r2SCAN gives a RhLi$_3$H$_4$(041) slab (space group Cmcm) a surface energy per unit area of 0.5 J m⁻².
r2SCAN predicts that an AlGaP$_2$(103) slab (space group I$\bar{4}$2d) has a surface energy per unit area of 1.2 J m⁻².
r2SCAN gives the (121) surface of CaMgGeO4 (space group Pnma) (remark: perhaps lowered by a distortion) a surface energy per unit area of 1.2 J m⁻².
r2SCAN predicts that the (001) surface of Cu2In2TeS3 (space group C2) has a surface energy per unit area of 0.4 J m⁻².